trigonal Cd3Zn3SSe5 (P3m1)
functional: evGW@r2SCAN
theoretical direct gap Eg,dir: 2.023 eV

tetragonal Sc3IrZn2 (I4/mmm), under biaxial strain of -1% in the (001) plane
functional: r2SCAN
N(E) within ~0.4 eV of EF: 0.528 states/eV per atom
strain energy: 1.938 meV atom⁻¹
average of the two in-plane principal stresses (tension taken as positive): -1.630 GPa

tetragonal Pt4NiCu3 (P4/mmm), under uniaxial strain of +3% in the [100] direction, other dimensions fixed
functional: HSE06
N(E) within ~0.2 eV of EF: 0.343 states/eV per atom
spin polarisation in the vicinity of the Fermi level: -9.81 %
maximum local spin moment: 1.362 μ_B

Ag2S3 (Immm)
functional: LDA
average volume per atom: 18 A^3/atom

tetragonal BaAg2GeSe4 (I-42m), with the lattice vectors of BaAg2SiSe4
functional: M06-SX
theoretical direct gap Eg,dir: 1.590 eV
experiment: unstrained BaAg2GeSe4 (orthorhombic, I222): band gap 1.57 eV

trigonal Ga2Al2PAs3 (P3m1)
functional: PBEsol+D3
remark: doubtful: it includes the strain energy of another functional's geometry
formation energy from the elements: -0.4 eV atom⁻¹

tetragonal Y2HgAl (P4/mmm)
functional: r2SCAN
average volume per atom: 25 A^3/atom

tetragonal Y2Co5P2 (P4/mmm)
functional: PBEsol
length of lattice vector a: 3.836 Å
lattice parameter c: 8.276 Å
theoretical density: 7.288 g/cc
average nearest-neighbour interatomic distance: 2.351 Å
shortest center-to-vertex distance in the P coordination polyhedron: 2.134 Å
first-shell P bond distance (max.): 2.134 Å

rhombohedral Sn4ZnSe2Te3 (R3m)
functional: evGW0@r2SCAN
theoretical energy gap: 0.4 eV

tetragonal HgGeBi2 (I-42d)
functional: r2SCAN
average volume per atom: 35 A^3/atom

monoclinic ScBiSe3 (P2_1/m)
functional: HSE06
theoretical energy gap: 1.6 eV

orthorhombic YNiGe2 (Cmcm)
functional: r2SCAN
average volume per atom: 18 A^3/atom